First-principles data

compound  symmetry  theory  formation enthalpy [eV/atom]
tetragonal Ta5Cr4  I4/mmm  SevenNet-0 (machine-learned potential)  0.0
Sc3PBi2  P-3m1  SevenNet-0 (machine-learned potential)  -1.0